Calculated properties

crystal  system  functional  mean Born dynamical charge of Ti [e]  mean Born dynamical charge of Hf [e]  mean Born dynamical charge of Zr [e]  mean Born dynamical charge of O [e]
polar orthorhombic (Pca21) Hf0.5Zr0.5O2 with Ti on 6.25% of the cation sites  (111) film at -2% biaxial strain, one quasi-random Hf15Zr15Ti2O64 cell  r2SCAN+rVV10  5.19  5.27  5.36  -2.65